Simulation summary

[harmonic transition-state theory on optB88-vdW//rev-vdW-DF2] the reaction NH3* → NH2* + H* on Ir(111) precovered with 3.1 acac per nm², 1.61 nm² cell, acac: acetylacetonate (remark: the same calculation in rev-vdW-DF2 missed its lab check on clean surfaces' barriers; the layer rearranges into a lower form than its reference; the layer has a lower arrangement that the search missed; the search may have missed a lower arrangement of the layer): log10 of the backward rate constant in s⁻¹ (300 °C, per site at unit coverages) = 8.8
[harmonic transition-state theory on RPBE//rev-vdW-DF2] reaction Ni(acac)* → Ni* + acac* on Al/Ni-terminated NiAl(110) precovered with 6.4 O per nm², 0.94 nm² cell, acac: acetylacetonate (remark: the saddle has no imaginary mode on a rigid slab; the search may have missed a lower arrangement of the layer): log10 of the backward rate constant in s⁻¹ (300 °C, per site at unit coverages) = 8.2
[harmonic transition-state theory on RPBE//rev-vdW-DF2] surface reaction SiClI3_ads → SiClI2_ads + I_ads on C54-type TiSi2(131) terminated by both Si and Ti atoms (axis convention a < b < c) (remark: it probably has a faster way to split; no saddle, as the path falls straight to the products; a reactant or product has no intact minimum): log10 of the backward rate constant in s⁻¹ (300 °C, per site at unit coverages) = 0.0
[harmonic transition-state theory on rev-vdW-DF2] TiBr2* + H* → TiBr* + HBr* on Al-terminated Al3Ti(110) (remark: this method missed its lab check on barriers; the program warned about an electronic state): log10 of the backward rate constant in s⁻¹ (300 °C, per site at unit coverages) = 10.7
[harmonic transition-state theory on RPBE//rev-vdW-DF2] the reaction SiHCl3* → SiHCl2* + Cl* on Co/Si-terminated CoSi2(110) (remark: it probably has a faster way to split): log10 of the backward rate constant in s⁻¹ (300 °C, per site at unit coverages) = 1.6, log10 of the reaction probability per collision from the gas (300 °C) = -12.2
[harmonic transition-state theory on optB88-vdW//rev-vdW-DF2] loss of one Cl atom from adsorbed AlH3Cl to the Mo(110) surface, leaving AlH3* and Cl* (remark: the same calculation in rev-vdW-DF2 missed its lab check on barriers): log10 of the backward rate constant in s⁻¹ (300 °C, per site at unit coverages) = 5.5
[harmonic transition-state theory on r2SCAN+rVV10//rev-vdW-DF2] reaction Al(N(CH3)2)2* + TiCpCl3* → Al(N(CH3)2)2Cl* + TiCpCl2* on Al-terminated γ-TiAl(110) (remark: the same calculation in rev-vdW-DF2 missed its lab check on barriers; the energy of spin polarization is rev-vdW-DF2's; close to its periodic image, so may depend on the cell's size; may be too high, as its change with spin is borrowed; the slab's lower magnetic state isn't used): log10 of the backward rate constant in s⁻¹ (300 °C, per site at unit coverages) = 3.5
[harmonic transition-state theory on RPBE//rev-vdW-DF2] loss of one H atom from adsorbed CH3CH(CH3)CH(CH3)CH3 to the Ru(10-15) surface, leaving CH3CH(CH3)C(CH3)CH3* and H*: log10 of the backward rate constant in s⁻¹ (300 °C, per site at unit coverages) = 5.8, log10 of the reaction probability per collision from the gas (300 °C) = -13.2
[harmonic transition-state theory on RPBE//rev-vdW-DF2] elementary step SiH3N(C(CH3)(NCH3))(CH3)* → SiH3* + Me-amd* on the (111) surface of copper, Me-amd: N,N'-dimethylacetamidinate (remark: it probably has a faster way to split): log10 of the backward rate constant in s⁻¹ (300 °C, per site at unit coverages) = 3.6, log10 of the reaction probability per collision from the gas (300 °C) = -18.3
[harmonic transition-state theory on optB88-vdW//rev-vdW-DF2] the reaction AlH3(N(CH3)3)* → AlH2(N(CH3)3)* + H* on Rh(111) (remark: the same calculation in rev-vdW-DF2 missed its lab check on barriers; it probably has a faster way to split): log10 of the backward rate constant in s⁻¹ (300 °C, per site at unit coverages) = 12.4, log10 of the reaction probability per collision from the gas (300 °C) = 0.0
[harmonic transition-state theory on RPBE//rev-vdW-DF2] elementary step SiCl3N(CH3)2* + * → SiCl2N(CH3)2* + Cl* on tetragonal MoSi2(112) with Si termination (remark: the saddle is mainly another motion than the bond's breaking): log10 of the backward rate constant in s⁻¹ (300 °C, per site at unit coverages) = -6.9, log10 of the reaction probability per collision from the gas (300 °C) = -18.5
[harmonic transition-state theory on RPBE//rev-vdW-DF2] reaction CH3* → CH2* + H* on Al-terminated RuAl(100) precovered with 5.6 CH3 per nm², 1.07 nm² cell: log10 of the backward rate constant in s⁻¹ (300 °C, per site at unit coverages) = 4.9
[harmonic transition-state theory on rev-vdW-DF2] formation of CN* and H* from CNH* on the Mo/N-terminated β-Mo2N(001) slab (remark: this method missed its lab check on barriers): log10 of the backward rate constant in s⁻¹ (300 °C, per site at unit coverages) = 3.1
[harmonic transition-state theory on RPBE//rev-vdW-DF2] the reaction SiH2I2* → SiHI2* + H* on Ni/Si-terminated NiSi(111) precovered with 2.6 Si per nm², 1.16 nm² cell (remark: DFT didn't follow the whole path): log10 of the backward rate constant in s⁻¹ (300 °C, per site at unit coverages) = 0.4, log10 of the reaction probability per collision from the gas (300 °C) = -11.8
[harmonic transition-state theory on RPBE//rev-vdW-DF2] loss of one H atom from adsorbed AlH(CH3)Cl to the Al/Ir-terminated IrAl(110) surface, leaving Al(CH3)Cl* and H* (remark: no saddle was found on the path): log10 of the backward rate constant in s⁻¹ (300 °C, per site at unit coverages) = 11.7, log10 of the reaction probability per collision from the gas (300 °C) = 0.0
[harmonic transition-state theory on RPBE//rev-vdW-DF2] reaction Co(iPr-dad)2* → Co(CH3CH(CH3)NCHCHNC(CH3)CH3)(iPr-dad)* + H* on Al/Co-terminated CoAl(110), iPr-dad: 1,4-diisopropyl-1,4-diazabutadiene (remark: the program warned about an electronic state): log10 of the backward rate constant in s⁻¹ (300 °C, per site at unit coverages) = -6.0, log10 of the reaction probability per collision from the gas (300 °C) = -23.4
[harmonic transition-state theory on r2SCAN+rVV10//rev-vdW-DF2] the reaction CH3C(CH2)CH2* → CH3C(CH)CH2* + H* on Al-terminated Al3Ta(110) (remark: the same calculation in rev-vdW-DF2 missed its lab check on barriers; a lower minimum than the products' lies just after the saddle): log10 of the backward rate constant in s⁻¹ (300 °C, per site at unit coverages) = 11.8
[harmonic transition-state theory on optB88-vdW//rev-vdW-DF2] reaction Al(Me-amd)* → Al* + Me-amd* on Al-terminated θ-CuAl2(001) precovered with 8.2 N per nm², 1.46 nm² cell, Me-amd: N,N'-dimethylacetamidinate (remark: the same calculation in rev-vdW-DF2 missed its lab check on clean surfaces' barriers; the surface itself rearranges; the layer rearranges into a higher form than its reference, and a lower one may exist; an adsorbed atom has sunk below the surface; the saddle has no imaginary mode on a rigid slab; the search may have missed a lower arrangement of the layer; may include a further rebuilding of the surface; the barrier may be too low, as DFT didn't follow the whole path; DFT didn't follow the whole path): log10 of the backward rate constant in s⁻¹ (300 °C, per site at unit coverages) = 0.4
[harmonic transition-state theory on rev-vdW-DF2] reaction AlH3* + ScI3* → AlH3I* + ScI2* on the Al/Sc-terminated Al3Sc(111) surface (remark: this method missed its lab check on barriers; a pose with a barely broken bond is lower; the barrier may be too low, as DFT didn't follow the whole path): log10 of the backward rate constant in s⁻¹ (300 °C, per site at unit coverages) = 12.4
[harmonic transition-state theory on rev-vdW-DF2] reaction cyclo[C(CH2CH3)(Si)CHCHCHCH]* → (EtCp)* + Si* on Ni-terminated δ-Ni2Si(100) (axes b < a < c) (remark: this method missed its lab check on barriers; the surface itself rearranges): log10 of the backward rate constant in s⁻¹ (300 °C, per site at unit coverages) = 7.1
[harmonic transition-state theory on r2SCAN+rVV10//rev-vdW-DF2] SiH3N(CH3)2* → N(CH3)2* + SiH3* on Si-terminated IrSi(011) (b < a < c) (remark: the same calculation in rev-vdW-DF2 missed its lab check on barriers; it probably has a faster way to split; only an estimate, as no saddle converged): log10 of the backward rate constant in s⁻¹ (300 °C, per site at unit coverages) = 1.9, log10 of the reaction probability per collision from the gas (300 °C) = 0.0
[harmonic transition-state theory on r2SCAN+rVV10//rev-vdW-DF2] SiI3CH2CHCH2* → CH2CHCH2* + SiI3* on Si-terminated PtSi(011) (b < a < c) (remark: the same calculation in rev-vdW-DF2 missed its lab check on barriers; a pose with a barely broken bond is lower; a much lower path may exist; only an estimate, as no saddle converged): log10 of the backward rate constant in s⁻¹ (300 °C, per site at unit coverages) = -6.4